First-principles data

Q: What does PBE0 give for KNbB2O6 (Pmn2_1)?
A: The formation energy is -2.61 eV per atom.

Task: estimate the r²SCAN+rVV10 result for K2CuZnSb2 (P-6m2).
Answer: net magnetic moment 0.00 μB per atom

Q: What does r2SCAN meta-GGA give for the (110) surface of Ru2TiGe (Fm-3m)?
A: The work function is 4.36 eV.

Q: What does r2SCAN meta-GGA give for Ga2Ge2As (I4_1/amd)?
A: The root-mean-square Fermi velocity is 5.21 10⁵ m/s, the plasma frequency along a is 3.96 eV, the plasma frequency along b is 3.96 eV and the plasma frequency along c is 2.12 eV.

Task: estimate the r²SCAN, from the Fermi surface result for antifluorite Rh2As.
Answer: mean plasma frequency 6.34 eV

Task: estimate the optB86b-vdW result for Ag3BiO3 (R3c).
Answer: formation energy -0.49 eV per atom

Q: What does rev-vdW-DF2 give for Sn4Ge4SeS7 (Pm)?
A: The computed band gap is 0.97 eV.

Q: What does r2SCAN meta-GGA give for SiB4O8 (C2)?
A: The net magnetic moment is 0.00 μB per atom.

Q: What does r2SCAN meta-GGA give for YbBe8As2P4 (Immm)?
A: The shear modulus is 38 GPa and the Young's modulus is 99 GPa.

Task: estimate the r2SCAN meta-GGA result for Y2Re3Ru (P6_3/mmc).
Answer: formation energy -0.26 eV per atom

Q: What does r2SCAN meta-GGA give for the (0001) surface of LaCuZnP2 (P3m1) (remark: may be polar)?
A: The surface energy is 0.76 J/m².

Q: What does phonons alone in r²SCAN, at 300 K give for ZrN (P63/mmc) (spin-orbit: if heavy)?
A: The phonon-limited resistivity at 300 K in r2SCAN, with any correction for spin-orbit coupling is 31.17 μΩ cm and the mean free path of electrons at 300 K in r2SCAN, with any correction for spin-orbit coupling is 17.4 nm.

Q: What does r²SCAN+rVV10 give for BaSnO2S (P4/mmm)?
A: The volume is 17.6 Å³ per atom.

Task: estimate the r2SCAN meta-GGA result for ScTiSbO6 (P312) (temperature: 300).
Answer: lattice thermal conductivity in its best direction at 300 K by the Boltzmann equation in r2SCAN 7.80 W/(m K), mean lattice thermal conductivity with one isotope of each element at 300 K by the Boltzmann equation in r2SCAN 7.44 W/(m K), share of the heat-carrying phonons' scattering that is by four-phonon collisions at 300 K by the Boltzmann equation in r2SCAN 3.9 %, free path beyond which half of the heat is carried at 300 K by the Boltzmann equation in r2SCAN 39.4 nm, lattice thermal conductivity along a at 300 K by the Boltzmann equation in r2SCAN 7.80 W/(m K) and lattice thermal conductivity along b at 300 K by the Boltzmann equation in r2SCAN 7.80 W/(m K)

Task: estimate the r2SCAN meta-GGA result for Rb4Cu3MgF12 (Im-3).
Answer: lowest optical vibration at Γ in either order 92 cm⁻¹ and spin-phonon shift at Γ 14 cm⁻¹

Q: What does Boltzmann equation in the hybrid HSE06 give for 3R-CuCrO2 (temperature: 300, grain: 20)?
A: The mean width of the phonons, as a share of their frequency, at 300 K by the Boltzmann equation in HSE06 is 0.58 % and the share of the lattice thermal conductivity that is tunnelling between modes at 300 K by the Boltzmann equation in HSE06 is 0.20 %.

Q: What does GGA-PBEsol give for Sc2IrZn (Fm-3m)?
A: The formation energy is -0.71 eV per atom.

Task: estimate the r2SCAN meta-GGA result for Pa2Se (P4/nmm).
Answer: computed band gap 0.00 eV

Q: What does r2SCAN meta-GGA give for Dy2Ni9Ga8 (R-3m)?
A: The lowest plasma frequency of any direction is 2.17 eV, the highest plasma frequency of any direction is 4.31 eV, the plasma frequency along a is 2.17 eV, the plasma frequency along b is 2.17 eV, the plasma frequency along c is 4.31 eV and the root-mean-square Fermi velocity is 3.10 10⁵ m/s.

Q: What does r2SCAN meta-GGA give for Sr9O7 (P-6m2) (spin-orbit: if heavy)?
A: The resistivity at 300 K of a square wire 8 nm wide in r2SCAN, with any correction for spin-orbit coupling is 83.4 μΩ cm.

Task: estimate the r2SCAN meta-GGA result for Pd6ThO8 (Fm-3m) (temperature: 300).
Answer: lattice thermal conductivity along c at 300 K by the Boltzmann equation in r2SCAN 32.92 W/(m K) and rise in the lattice thermal conductivity in r2SCAN at 300 K with one isotope of each element 11.2 %

Q: What does r2SCAN meta-GGA give for Sc2Mg12N3 (R-3m) (spin-orbit: if heavy)?
A: The phonon-limited resistivity at 300 K along the best direction in r2SCAN, with any correction for spin-orbit coupling is 7.26 μΩ cm, the ratio of the highest to the lowest resistivity by direction in r2SCAN, with any correction for spin-orbit coupling is 174.76, the phonon-limited resistivity at 77 K by Ziman's formula in r2SCAN, with any correction for spin-orbit coupling is 1.27 μΩ cm, the rise of the phonon-limited resistivity with temperature at 300 K in r2SCAN, with any correction for spin-orbit coupling is 0.384 % per K, the Drude lifetime of the electrons at 300 K in r2SCAN, with any correction for spin-orbit coupling is 21.2 fs and the plasma energy in r2SCAN, with any correction for spin-orbit coupling is 4.61 eV.

Task: estimate the r2SCAN meta-GGA result for Ba3Be4Si4B4O21 (Pc).
Answer: density 4.19 g/cm³, energy above competing phases 12 meV/atom and cohesive energy 6.48 eV/atom

Q: What does r²SCAN+rVV10 give for Ba2Sr2AsPH2 (P2_1/m)?
A: The bulk modulus is 36 GPa.